DFT results

V_O in a-In-W-O (In:W = 5:1), E_F − E_CBM = 0, Δμ = 0 with respect to ½O2; HSE06 (remark: a learned potential made the glass; not checked against measurements; single trapped electrons weren't searched, and may be lower in hybrids; at some sites another trap is over 1 eV lower); standard deviation of the formation energy over sites, charge state 0: 0.80 eV